{"compound": "CuInGa5", "space_group": "P4/mmm, tetragonal", "method": "DFT (r2SCAN)", "reflectance at a wavelength of 450 nm [%]": 88, "reflectance at a wavelength of 550 nm [%]": 89, "reflectance at a wavelength of 633 nm [%]": 86, "reflectance at a wavelength of 650 nm [%]": 86}
{"compound": "La4Ir2Au5", "space_group": "P2/m, monoclinic", "method": "DFT (r2SCAN)", "reflectance at a wavelength of 450 nm [%]": 48, "reflectance at a wavelength of 550 nm [%]": 48, "reflectance at a wavelength of 633 nm [%]": 51, "reflectance at a wavelength of 650 nm [%]": 52}
{"compound": "Ta4W5", "space_group": "P-3m1, trigonal", "method": "DFT (r2SCAN)", "reflectance at a wavelength of 450 nm [%]": 52, "reflectance at a wavelength of 550 nm [%]": 54, "reflectance at a wavelength of 633 nm [%]": 56, "reflectance at a wavelength of 650 nm [%]": 56}
{"compound": "Ca2CuP", "space_group": "Amm2, orthorhombic", "method": "DFT (r2SCAN)", "reflectance at a wavelength of 450 nm [%]": 35, "reflectance at a wavelength of 550 nm [%]": 38, "reflectance at a wavelength of 633 nm [%]": 42, "reflectance at a wavelength of 650 nm [%]": 42}
{"compound": "BaPt2Si4", "space_group": "I4/mmm, tetragonal", "method": "DFT (r2SCAN)", "reflectance at a wavelength of 450 nm [%]": 50, "reflectance at a wavelength of 550 nm [%]": 61, "reflectance at a wavelength of 633 nm [%]": 62, "reflectance at a wavelength of 650 nm [%]": 62}
{"compound": "PtAg4Au", "space_group": "C2/m, monoclinic", "method": "DFT (r2SCAN)", "reflectance at a wavelength of 450 nm [%]": 53, "reflectance at a wavelength of 550 nm [%]": 58, "reflectance at a wavelength of 633 nm [%]": 64, "reflectance at a wavelength of 650 nm [%]": 66}
{"compound": "Co3Rh", "space_group": "Pm-3m, cubic", "method": "DFT (r2SCAN)", "reflectance at a wavelength of 450 nm [%]": 63, "reflectance at a wavelength of 550 nm [%]": 67, "reflectance at a wavelength of 633 nm [%]": 64, "reflectance at a wavelength of 650 nm [%]": 64}
{"compound": "ScHf3Zn4", "space_group": "Pmmm, orthorhombic", "method": "DFT (r2SCAN)", "reflectance at a wavelength of 450 nm [%]": 53, "reflectance at a wavelength of 550 nm [%]": 55, "reflectance at a wavelength of 633 nm [%]": 55, "reflectance at a wavelength of 650 nm [%]": 55}
{"compound": "Mg4NiGa", "space_group": "I4/mcm, tetragonal", "method": "DFT (r2SCAN)", "reflectance at a wavelength of 450 nm [%]": 66, "reflectance at a wavelength of 550 nm [%]": 64, "reflectance at a wavelength of 633 nm [%]": 70, "reflectance at a wavelength of 650 nm [%]": 71}
{"compound": "Ho5S7", "space_group": "C2/m, monoclinic", "method": "DFT (r2SCAN)", "reflectance at a wavelength of 450 nm [%]": 19, "reflectance at a wavelength of 550 nm [%]": 15, "reflectance at a wavelength of 633 nm [%]": 14, "reflectance at a wavelength of 650 nm [%]": 14}
{"compound": "Ba3LaSb2O9", "space_group": "P-3m1, trigonal", "method": "DFT (r2SCAN)", "reflectance at a wavelength of 450 nm [%]": 11, "reflectance at a wavelength of 550 nm [%]": 11, "reflectance at a wavelength of 633 nm [%]": 13, "reflectance at a wavelength of 650 nm [%]": 12}
{"compound": "Ba2In2Bi5", "space_group": "P4/mmm, tetragonal", "method": "r2SCAN+rVV10", "reflectance at a wavelength of 450 nm [%]": 62, "reflectance at a wavelength of 550 nm [%]": 62, "reflectance at a wavelength of 633 nm [%]": 65, "reflectance at a wavelength of 650 nm [%]": 66}
{"compound": "LaYRhGa", "space_group": "Amm2", "method": "DFT (r2SCAN)", "reflectance at a wavelength of 450 nm [%]": 48, "reflectance at a wavelength of 550 nm [%]": 48, "reflectance at a wavelength of 633 nm [%]": 54, "reflectance at a wavelength of 650 nm [%]": 54}
{"compound": "YAuZn2Al", "space_group": "Imm2, orthorhombic", "method": "DFT (r2SCAN)", "reflectance at a wavelength of 450 nm [%]": 48, "reflectance at a wavelength of 550 nm [%]": 50, "reflectance at a wavelength of 633 nm [%]": 59, "reflectance at a wavelength of 650 nm [%]": 61}
{"compound": "TaVNi", "space_group": "Amm2, orthorhombic", "method": "DFT (r2SCAN)", "reflectance at a wavelength of 450 nm [%]": 59, "reflectance at a wavelength of 550 nm [%]": 57, "reflectance at a wavelength of 633 nm [%]": 61, "reflectance at a wavelength of 650 nm [%]": 62}
{"compound": "Y8P3NTe4", "space_group": "R-3m, rhombohedral", "method": "DFT (r2SCAN)", "reflectance at a wavelength of 450 nm [%]": 29, "reflectance at a wavelength of 550 nm [%]": 30, "reflectance at a wavelength of 633 nm [%]": 29, "reflectance at a wavelength of 650 nm [%]": 29}
{"compound": "Ca3Ga2", "space_group": "C2/c", "method": "DFT (r2SCAN)", "reflectance at a wavelength of 450 nm [%]": 54, "reflectance at a wavelength of 550 nm [%]": 58, "reflectance at a wavelength of 633 nm [%]": 61, "reflectance at a wavelength of 650 nm [%]": 62}
{"compound": "YGeBi", "space_group": "Cmcm, orthorhombic", "method": "r2SCAN+rVV10", "reflectance at a wavelength of 450 nm [%]": 53, "reflectance at a wavelength of 550 nm [%]": 52, "reflectance at a wavelength of 633 nm [%]": 57, "reflectance at a wavelength of 650 nm [%]": 58}
{"compound": "AuCu3-type USn3", "method": "DFT (r2SCAN)", "reflectance at a wavelength of 450 nm [%]": 63, "reflectance at a wavelength of 550 nm [%]": 67, "reflectance at a wavelength of 633 nm [%]": 67, "reflectance at a wavelength of 650 nm [%]": 67}
{"compound": "IrPtZnGa", "space_group": "F-43m, cubic", "method": "DFT (r2SCAN)", "reflectance at a wavelength of 450 nm [%]": 48, "reflectance at a wavelength of 550 nm [%]": 48, "reflectance at a wavelength of 633 nm [%]": 51, "reflectance at a wavelength of 650 nm [%]": 52}
{"compound": "Ti9GaAl2", "space_group": "P4/mmm, tetragonal", "method": "DFT (r2SCAN)", "reflectance at a wavelength of 450 nm [%]": 54, "reflectance at a wavelength of 550 nm [%]": 56, "reflectance at a wavelength of 633 nm [%]": 57, "reflectance at a wavelength of 650 nm [%]": 56}
{"compound": "Y3Rh2Sn3", "space_group": "P-62m, hexagonal", "method": "DFT (r2SCAN)", "reflectance at a wavelength of 450 nm [%]": 46, "reflectance at a wavelength of 550 nm [%]": 53, "reflectance at a wavelength of 633 nm [%]": 56, "reflectance at a wavelength of 650 nm [%]": 56}
{"compound": "La4SbAsS2", "space_group": "P2/m", "method": "r2SCAN+rVV10", "reflectance at a wavelength of 450 nm [%]": 30, "reflectance at a wavelength of 550 nm [%]": 27, "reflectance at a wavelength of 633 nm [%]": 24, "reflectance at a wavelength of 650 nm [%]": 23}
{"compound": "Nb2RhIr3", "space_group": "Cmmm, orthorhombic", "method": "DFT (r2SCAN)", "reflectance at a wavelength of 450 nm [%]": 63, "reflectance at a wavelength of 550 nm [%]": 61, "reflectance at a wavelength of 633 nm [%]": 61, "reflectance at a wavelength of 650 nm [%]": 61}
{"compound": "ZrZnSb2", "space_group": "P4/mmm, tetragonal", "method": "DFT (r2SCAN)", "reflectance at a wavelength of 450 nm [%]": 54, "reflectance at a wavelength of 550 nm [%]": 63, "reflectance at a wavelength of 633 nm [%]": 63, "reflectance at a wavelength of 650 nm [%]": 62}
{"compound": "TiRhPt", "space_group": "P63/mmc, hexagonal", "method": "DFT (r2SCAN)", "reflectance at a wavelength of 450 nm [%]": 57, "reflectance at a wavelength of 550 nm [%]": 58, "reflectance at a wavelength of 633 nm [%]": 58, "reflectance at a wavelength of 650 nm [%]": 58}
{"compound": "LiPuN2", "space_group": "I41/amd, tetragonal", "method": "DFT (r2SCAN)", "reflectance at a wavelength of 450 nm [%]": 28, "reflectance at a wavelength of 550 nm [%]": 29, "reflectance at a wavelength of 633 nm [%]": 25, "reflectance at a wavelength of 650 nm [%]": 25}
{"compound": "Sr2Ir3ZnGa4", "space_group": "P-4m2", "method": "DFT (r2SCAN)", "reflectance at a wavelength of 450 nm [%]": 56, "reflectance at a wavelength of 550 nm [%]": 56, "reflectance at a wavelength of 633 nm [%]": 58, "reflectance at a wavelength of 650 nm [%]": 59}
{"compound": "Zr2GaP", "space_group": "P21/m, monoclinic", "method": "DFT (r2SCAN)", "reflectance at a wavelength of 450 nm [%]": 47, "reflectance at a wavelength of 550 nm [%]": 51, "reflectance at a wavelength of 633 nm [%]": 52, "reflectance at a wavelength of 650 nm [%]": 53}
{"compound": "Hf3ZnAl3", "space_group": "C2/m, monoclinic", "method": "DFT (r2SCAN)", "reflectance at a wavelength of 450 nm [%]": 47, "reflectance at a wavelength of 550 nm [%]": 49, "reflectance at a wavelength of 633 nm [%]": 51, "reflectance at a wavelength of 650 nm [%]": 52}
{"compound": "Sm5Ga3", "space_group": "P4/ncc, tetragonal", "method": "DFT (r2SCAN)", "reflectance at a wavelength of 450 nm [%]": 42, "reflectance at a wavelength of 550 nm [%]": 47, "reflectance at a wavelength of 633 nm [%]": 60, "reflectance at a wavelength of 650 nm [%]": 61}
{"compound": "Pt2RhSi", "space_group": "C2/m, monoclinic", "method": "DFT (r2SCAN)", "reflectance at a wavelength of 450 nm [%]": 56, "reflectance at a wavelength of 550 nm [%]": 57, "reflectance at a wavelength of 633 nm [%]": 57, "reflectance at a wavelength of 650 nm [%]": 58}